An O atom (bonded to 1 In, 1 Ga and 1 Zn; 3.19 Å from the defect) at interstitial H (charge -1; as H on metal; nearest metals In at 1.8 Å, Zn at 2.0 Å, Zn at 2.5 Å, Ga at 3.2 Å and Zn at 3.2 Å) in amorphous InGaZnO4 (cooled at 270 K/ps) was studied in LAK on r²SCAN geometries (remark: such values missed their lab check; a learned potential made the glass; usually not the lowest form at this charge; includes a lasting rearrangement of the glass), where its quadrupole coupling C_Q of ¹⁷O equals -4.33 MHz.

SiH3(NMe2) adsorbed on α-cristobalite SiO2(101) with 4.9 F per nm² (adsorbed as the whole molecule, 0.61 per square nanometre) was studied in ωB97M-V//r²SCAN+rVV10 (remark: not checked against measurements), where its adsorption energy (negative if bound) equals -0.42 eV.